First-principles data

Crystal	Symmetry	Case	Method	Remark	Result
cubic GaO$_{4}$V	Fd$\bar{3}$m	-	r2SCAN+D3(BJ)-ATM	-	lowest optical phonon at the zone centre (negative if imaginary) 118.0 cm⁻¹; mean electronic relative permittivity 4.393; long-wavelength refractive index (mean over directions) 2.096; birefringence (extraordinary less ordinary index) 0.000
SiGe	Imm2	-2.4% biaxial strain in the (001) plane, other dimensions held	LDA	-	energy relative to the unstrained cell 16.18 meV/atom; mean in-plane stress, positive in tension -5.079 GPa
tetragonal BaF$_{8}$Pb$_{2}$Ra	P4/mmm	-	r2SCAN	-	formation energy -3.33 eV per atom
SrCa3Ag	Pm-3m	-	r2SCAN	-	Drude plasma energy (mean over directions) 3.423 eV; resistivity times mean free path, ρλ (mean over directions) 20.83 10⁻¹⁶ Ω m²
tetragonal ordered Mg$_{0.5}$Hg$_{0.5}$Se	I$\bar{4}$2d	-2% uniaxial strain along [001]	HSE06	-	lowest optical phonon at the zone centre (negative if imaginary) 32.83 cm⁻¹
tetragonal BLaNPt	P4/nmm	-	PBEsol	without LO-TO splitting	highest zone-center phonon 1062 cm⁻¹
rhombohedral Au$_{2}$CuZn$_{4}$	R$\bar{3}$m	-	PBEsol	-	lowest optical phonon at the zone centre (negative if imaginary) 27.00 cm⁻¹
trigonal O$_{6}$Sn$_{2}$Ti	P$\bar{3}$1m	-	r2SCAN	without LO-TO splitting	highest zone-center phonon 718 cm⁻¹
CaRhAl4Si2	P4/mmm	-	PBEsol	without LO-TO splitting	highest zone-center phonon 453 cm⁻¹
orthorhombic C$_{3}$Ca$_{3}$Se	Cmmm	+0.5% uniaxial strain along [010]	MS1	-	energy relative to the unstrained cell 0.218 meV/atom; uniaxial stress, positive in tension 0.825 GPa
zinc blende BeS	F$\bar{4}$3m	-1% uniaxial strain along [001]	r2SCAN	-	volume 14.4 Å³ per atom
Cs2K2ZnBi2	R-3m	-	HSE06	-	computed band gap 0.94 eV